Calculated properties

non-crystalline In-Ga oxide of metal composition In:Ga = 1:2, In atom (bonded to 5 O and 1 H; to 5 O without the defect; 1.95 Å from the defect) at interstitial H (charge -1; as H on metal; nearest metals Ga at 1.7 Å, In at 1.9 Å, In at 2.4 Å, Ga at 2.9 Å and Ga at 3.4 Å); DFT (r2SCAN) (remark: not checked against measurements; a learned potential made the glass; usually not the lowest form at this charge; without the cell's charged background, about 0.2 eV higher per unit of positive charge; with the core hole its sign may differ); In 1s BE shift (initial state only) vs. mean In BE of the defect-free film: -0.26 eV; initial-state In 1s core-level shift (CLS) from the same atom's binding energy in the pristine structure: -0.39 eV
amorphous In-Zn oxide (In:Zn = 5:1), In atom (bonded to 5 O; to 6 O without the defect; 2.86 Å from the defect) at an O vacancy (charge +2; the missing O was bonded to 3 In and 1 Zn; nearest metals Zn at 1.3 Å, In at 2.3 Å, In at 2.4 Å, In at 2.9 Å and Zn at 3.2 Å); DFT (r2SCAN) (remark: not checked against measurements; a learned potential made the glass; includes a lasting rearrangement of the glass; without the cell's charged background, about 0.2 eV higher per unit of positive charge; with the core hole its sign may differ); In 1s BE shift (initial state only) vs. mean In BE of the defect-free film: 0.31 eV; initial-state In 1s core-level shift (CLS) from the same atom's binding energy in the pristine structure: 0.54 eV
amorphous In-Zn oxide (In:Zn = 1:5), In atom (bonded to 5 O; to 6 O without the defect; 2.82 Å from the defect) at interstitial H (charge -1; as H on metal; nearest metals Zn at 1.7 Å, In at 1.9 Å, In at 2.8 Å, Zn at 2.8 Å and Zn at 2.9 Å); DFT (r2SCAN) (remark: not checked against measurements; a learned potential made the glass; usually not the lowest form at this charge; without the cell's charged background, about 0.2 eV higher per unit of positive charge; with the core hole its sign may differ); In 1s BE shift (initial state only) vs. mean In BE of the defect-free film: -0.01 eV; initial-state In 1s core-level shift (CLS) from the same atom's binding energy in the pristine structure: -0.02 eV
amorphous indium gallium zinc oxide with an atomic ratio of In:Ga:Zn = 4:2:3, In atom (bonded to 5 O and 1 H; to 5 O without the defect; 2.05 Å from the defect) at an O vacancy with one H 3.5 Å away (charge -1; as H on metal; the missing O was bonded to 3 In and 1 Zn; the metals nearest to the vacant site are In at 1.9 Å, In at 2.2 Å, In at 2.2 Å, In at 2.4 Å and Zn at 2.9 Å); DFT (r2SCAN) (remark: not checked against measurements; a learned potential made the glass; it may ionize in a larger cell; metals trap two of the electrons, and in HSE06 such forms are almost never as stable as charge +1; without the cell's charged background, about 0.2 eV higher per unit of positive charge; with the core hole its sign may differ); In 1s BE shift (initial state only) vs. mean In BE of the defect-free film: -0.77 eV; initial-state In 1s core-level shift (CLS) from the same atom's binding energy in the pristine structure: -0.62 eV
amorphous In-Zn oxide (In:Zn = 2:1), In atom (neighbours O at 2.06, 2.09, 2.09, 2.09 and 2.28 Å; nearest metal In at 3.25 Å; 2.26 Å from the defect) at an O vacancy (charge +2; the missing O was bonded to 3 In and 1 Zn; nearest metals In at 2.3 Å, In at 2.3 Å, In at 2.6 Å, Zn at 2.7 Å and In at 3.3 Å); DFT (r2SCAN) (remark: not checked against measurements; a learned potential made the glass; includes a lasting rearrangement of the glass; without the cell's charged background, about 0.2 eV higher per unit of positive charge; with the core hole its sign may differ); In 1s BE shift (initial state only) vs. mean In BE of the defect-free film: 0.07 eV; initial-state In 1s core-level shift (CLS) from the same atom's binding energy in the pristine structure: 0.63 eV
amorphous indium gallium zinc oxide with an atomic ratio of In:Ga:Zn = 4:1:1, In atom (bonded to 5 O; 3.10 Å from the defect) at an O vacancy with one H 4.0 Å away (charge -1; as H on metal; the missing O was bonded to 4 In; the metals nearest to the vacant site are In at 1.7 Å, In at 1.9 Å, In at 2.0 Å, Zn at 3.7 Å and Ga at 3.8 Å); DFT (r2SCAN) (remark: not checked against measurements; a learned potential made the glass; metals trap two of the electrons, and in HSE06 such forms are almost never as stable as charge +1; without the cell's charged background, about 0.2 eV higher per unit of positive charge; with the core hole its sign may differ); In 1s BE shift (initial state only) vs. mean In BE of the defect-free film: 0.24 eV; initial-state In 1s core-level shift (CLS) from the same atom's binding energy in the pristine structure: -0.02 eV
amorphous In-Ga-Zn oxide (In:Ga:Zn = 3:2:1), In atom (bonded to 5 O; to 6 O without the defect; 3.59 Å from the defect) at an O vacancy with one H 3.5 Å away (charge -1; as H on metal; the missing O was bonded to 1 Ga and 3 Zn; the metals nearest to the vacant site are Zn at 1.5 Å, Ga at 1.7 Å, Zn at 2.0 Å, In at 3.3 Å and Ga at 3.5 Å); DFT (r2SCAN) (remark: not checked against measurements; a learned potential made the glass; metals trap two of the electrons, and in HSE06 such forms are almost never as stable as charge +1; without the cell's charged background, about 0.2 eV higher per unit of positive charge; with the core hole its sign may differ); In 1s BE shift (initial state only) vs. mean In BE of the defect-free film: 0.17 eV; initial-state In 1s core-level shift (CLS) from the same atom's binding energy in the pristine structure: 0.02 eV
non-crystalline In2O3, In atom (bonded to 5 O; 2.73 Å from the defect) at an O vacancy holding two H (charge +2; as one H on metal and a hydroxyl; the missing O was bonded to 3 In; nearest metals In at 2.2 Å, In at 2.3 Å, In at 2.4 Å, In at 3.2 Å and In at 3.2 Å); DFT (r2SCAN) (remark: not checked against measurements; a learned potential made the glass; without the cell's charged background, about 0.2 eV higher per unit of positive charge; with the core hole its sign may differ); In 1s BE shift (initial state only) vs. mean In BE of the defect-free film: -0.10 eV; initial-state In 1s core-level shift (CLS) from the same atom's binding energy in the pristine structure: 0.34 eV
non-crystalline In-Ga oxide of metal composition In:Ga = 2:1, In atom (bonded to 6 O; 2.91 Å from the defect) at interstitial H (charge +1; as a hydroxyl; nearest metals Ga at 2.4 Å, In at 2.6 Å, Ga at 2.9 Å, In at 2.9 Å and In at 3.1 Å); DFT (r2SCAN) (remark: not checked against measurements; a learned potential made the glass; without the cell's charged background, about 0.2 eV higher per unit of positive charge; with the core hole its sign may differ); In 1s BE shift (initial state only) vs. mean In BE of the defect-free film: -0.04 eV; initial-state In 1s core-level shift (CLS) from the same atom's binding energy in the pristine structure: 0.11 eV
amorphous indium gallium zinc oxide with an atomic ratio of In:Ga:Zn = 1:1:4, In atom (neighbours O at 2.06, 2.08, 2.16, 2.22 and 2.27 Å; nearest metal Zn at 2.98 Å), defect-free, quenched sample 6; DFT (r2SCAN) (remark: not checked against measurements; a learned potential made the glass); In 1s BE shift (initial state only) vs. mean In BE of the defect-free film: -0.08 eV
amorphous In-Ga-Zn oxide (In:Ga:Zn = 10:1:1), In atom (bonded to 5 O; 3.56 Å from the defect) at an O vacancy (charge +2; the missing O was bonded to 2 In and 2 Zn; nearest metals Zn at 2.2 Å, In at 2.3 Å, In at 2.5 Å, Zn at 2.5 Å and In at 3.4 Å); DFT (r2SCAN) (remark: not checked against measurements; a learned potential made the glass; without the cell's charged background, about 0.2 eV higher per unit of positive charge; with the core hole its sign may differ); In 1s BE shift (initial state only) vs. mean In BE of the defect-free film: 0.20 eV; initial-state In 1s core-level shift (CLS) from the same atom's binding energy in the pristine structure: 0.10 eV
non-crystalline In-Ga oxide of metal composition In:Ga = 3:1, In atom (bonded to 5 O; 3.63 Å from the defect) at interstitial H (charge +1; as a hydroxyl; nearest metals In at 2.6 Å, Ga at 2.6 Å, Ga at 2.7 Å, In at 2.9 Å and In at 2.9 Å); DFT (r2SCAN) (remark: not checked against measurements; a learned potential made the glass; without the cell's charged background, about 0.2 eV higher per unit of positive charge; with the core hole its sign may differ); In 1s BE shift (initial state only) vs. mean In BE of the defect-free film: -0.12 eV; initial-state In 1s core-level shift (CLS) from the same atom's binding energy in the pristine structure: 0.12 eV
non-crystalline InGaZnO4, In atom (neighbours O at 2.11, 2.13, 2.17 and 2.23 Å; H at 1.79 Å; nearest metal Zn at 3.02 Å; 1.79 Å from the defect) at an O vacancy with one H 2.3 Å away (charge -1; as H on metal; the missing O was bonded to 3 In and 1 Ga; the metals nearest to the vacant site are In at 1.9 Å, In at 1.9 Å, Ga at 2.1 Å, In at 2.6 Å and Ga at 3.6 Å); DFT (r2SCAN) (remark: not checked against measurements; a learned potential made the glass; it may ionize in a larger cell; metals trap two of the electrons, and in HSE06 such forms are almost never as stable as charge +1; without the cell's charged background, about 0.2 eV higher per unit of positive charge; with the core hole its sign may differ); In 1s BE shift (initial state only) vs. mean In BE of the defect-free film: 0.40 eV; initial-state In 1s core-level shift (CLS) from the same atom's binding energy in the pristine structure: 0.04 eV
amorphous indium gallium zinc oxide with an atomic ratio of In:Ga:Zn = 2:3:1, In atom (bonded to 6 O; 3.55 Å from the defect) at interstitial H (charge -1; as a hydroxyl; nearest metals Ga at 2.5 Å, In at 2.7 Å, Ga at 2.9 Å, In at 2.9 Å and Ga at 3.1 Å); DFT (r2SCAN) (remark: not checked against measurements; a learned potential made the glass; metals trap two of the electrons, and in HSE06 such forms are almost never as stable as charge +1; without the cell's charged background, about 0.2 eV higher per unit of positive charge; with the core hole its sign may differ); In 1s BE shift (initial state only) vs. mean In BE of the defect-free film: 0.12 eV; initial-state In 1s core-level shift (CLS) from the same atom's binding energy in the pristine structure: 0.14 eV
non-crystalline In-Ga oxide of metal composition In:Ga = 1:5, In atom (bonded to 5 O and 1 H; to 5 O without the defect; 2.34 Å from the defect) at interstitial H (charge -1; as H on metal; nearest metals Ga at 1.6 Å, In at 2.3 Å, Ga at 3.0 Å, In at 3.1 Å and Ga at 3.2 Å); DFT (r2SCAN) (remark: not checked against measurements; a learned potential made the glass; usually not the lowest form at this charge; without the cell's charged background, about 0.2 eV higher per unit of positive charge; with the core hole its sign may differ); In 1s BE shift (initial state only) vs. mean In BE of the defect-free film: 0.47 eV; initial-state In 1s core-level shift (CLS) from the same atom's binding energy in the pristine structure: 0.05 eV
amorphous indium gallium zinc oxide with an atomic ratio of In:Ga:Zn = 2:1:3, In atom (neighbours O at 2.06, 2.07, 2.24, 2.25 and 2.42 Å; H at 1.95 Å; nearest metal In at 3.12 Å; 1.95 Å from the defect) at an O vacancy holding two H (charge +2; as one H on metal and a hydroxyl; the missing O was bonded to 2 In and 2 Zn; nearest metals In at 2.1 Å, In at 2.2 Å, Zn at 2.6 Å, Zn at 3.1 Å and Zn at 3.2 Å); DFT (r2SCAN) (remark: not checked against measurements; a learned potential made the glass; without the cell's charged background, about 0.2 eV higher per unit of positive charge; with the core hole its sign may differ); In 1s BE shift (initial state only) vs. mean In BE of the defect-free film: 0.24 eV; initial-state In 1s core-level shift (CLS) from the same atom's binding energy in the pristine structure: 0.55 eV